DFT results

Ga4AlSbAs4 (R3m) by DFT-LDA -> cell volume per atom 23.4 Å³/atom
HgNa$_2$Se$_4$Si (I$\bar{4}$2m, No. 121) by r2SCAN meta-GGA -> electron band mass 0.19 m_e
TiSi2-type Al$_2$Ru, +0.75% uniaxial strain along [010] by HISS -> computed minimum direct energy gap 1.899 eV, energy relative to the unstrained structure 0.795 meV atom⁻¹, uniaxial stress (tension positive) 2.508 GPa
In$_2$NP$_4$Sc$_3$ (Cm, No. 8) by r2SCAN meta-GGA (remark: doubtful: the cell and its end members may not have kept one structure) -> ΔE$_{mix}$ vs. C2/m In$_2$Sc$_3$N$_5$ and C2/m In$_2$Sc$_3$P$_5$ 88.69 meV atom⁻¹
VW2CN2 (C2) by PET-OMAD-S (machine-learned potential) -> cell volume per atom 9.6 Å³/atom
Al$_3$As$_2$N (I$\bar{4}$m2, No. 119), at 4 GPa by AK13 -> computed electronic band gap 1.09 eV
NiRuTiW (Pmmm, No. 47) by HISS -> computed electronic band gap 0.00 eV
Pd7Zn (I4/mmm) by MS-B86bl -> enthalpy of formation -0.17 eV per atom